formula, symmetry, system, functional, remark, result
Sr5CaZn6, C2/m, "La substituting for Sr (site 3 of 3), 1 in 15", WC, -, mean density of states in a window of roughly ±0.4 eV centred on EF 0.643 states/eV per atom
Pt4Cu3Al3, P1, "neutral Pt vacancy (next to 3 Al, 5 Cu and 3 Pt), 30-atom cell", r2SCAN+SOC, -, mean density of states in a window of roughly ±0.4 eV centred on EF 0.379 states/eV per atom
2H-niobium diselenide, P6₃/mmc, "palladium replacing niobium, substitution level 1/8", r2SCAN+D3(BJ), "doubtful: the cells may differ in a second way, such as a distortion that only some of them made, so their differences needn't come from the stated change", mean density of states in a window of roughly ±0.4 eV centred on EF 0.458 states/eV per atom
TiV₅W₆, Immm, -, PBEsol, -, mean density of states in a window of roughly ±0.4 eV centred on EF 0.963 states/eV per atom; polycrystalline shear modulus in the Voigt-Reuss-Hill approximation 62.27 GPa; Young's modulus E in the Hill approximation 172.6 GPa; Poisson's ratio (Voigt–Reuss–Hill average) 0.386; longitudinal acoustic velocity (polycrystalline average) 4.969 km/s; vt (polycrystal) 2.145 km/s